Computed values

crystal  case  theory  remark  log₁₀ of the reaction probability per gas-surface collision at 300 °C, without blocking by the layer
reaction HCOOH* → HCO* + OH* on Ru(0001) precovered with 2.9 tmm per nm²  1.02 nm² cell, tmm: trimethylenemethane  harmonic transition-state theory on rev-vdW-DF2  this method missed its lab check on clean surfaces' barriers; any barrier to entering the layer is left out  -1.9